Computed values

Q: What does HSE06+D3(BJ) give for a sheet of tantalum molybdenum sulfide (TaMoS4) (space group Pmma, orthorhombic) (2-layer)?
A: The work function is 6.20 eV.

Task: estimate the r²SCAN result for the (100) surface of barium copper phosphide (BaCu8P4) (space group P-1, triclinic) (slab thickness = 10.1 Å).
Answer: work function 4.64 eV

Q: What does r2SCAN+SOC give for the (100) surface of InGa2N2As (space group Imm2) (6.9 Å film) (remark: doubtful)?
A: The work function is 4.47 eV.

Task: estimate the r²SCAN result for a (110) film of TiNiCuAl (about 8 Å thick, with Pt for the outermost Al).
Answer: work function 4.73 eV

Task: estimate the r2SCAN+SOC result for the (10-10) surface of Sc4Ru3Ga intermetallic (space group R-3m, rhombohedral) (slab thickness = 3.9 Å).
Answer: work function 3.09 eV

Q: What does LDA give for the (101) surface of SrRh2Sn2 intermetallic (space group I4/mmm, tetragonal) (slab thickness = 12.3 Å)?
A: The work function is 4.11 eV.

Task: estimate the r²SCAN result for the (010) surface of MoNiB2 (space group P21/m) (9.1 Å film).
Answer: work function 4.93 eV

Q: What does SOGGA give for the (100) surface of scandium rhodium copper silicide (ScRhCuSi2) (space group I-4m2, tetragonal) (slab thickness = 3.8 Å)?
A: The work function is 4.37 eV.

Task: estimate the r²SCAN result for a (10-10)-oriented Mo2GaC MAX phase surface (slab thickness = 5.3 Å).
Answer: work function 4.54 eV

Task: estimate the LDA result for the (010) surface of NiSn2 (space group Pnma) (4.0 Å film).
Answer: work function 4.68 eV

Task: estimate the GGA-PBEsol result for the (001) surface of yttrium indium nitride (Y2InN) (space group Cmcm, orthorhombic) (slab thickness = 9.6 Å).
Answer: work function 3.10 eV

Task: estimate the HSE result for a (100)-oriented Ti2NbC2N surface (space group I4mm, tetragonal) (slab thickness = 9.2 Å).
Answer: work function 3.53 eV

Task: estimate the GGA-PBEsol result for the (100) surface of barium iron silicide (BaFeSi3) (space group I4mm, tetragonal) (slab thickness = 10.6 Å).
Answer: work function 3.27 eV

Q: What does r2SCAN+rVV10 give for the (100) surface of cobalt nickel oxide (Co3Ni2O8) (space group C2/m, monoclinic) (slab thickness = 8.9 Å)?
A: The work function is 5.67 eV.

Q: What does r²SCAN give for a (110)-oriented L21 NbNi2Ga surface (slab thickness = 6.3 Å)?
A: The work function is 4.39 eV.

Task: estimate the TASK result for Ir substituting for Ni in a sheet of NiS2 (1 in 8).
Answer: work function 5.21 eV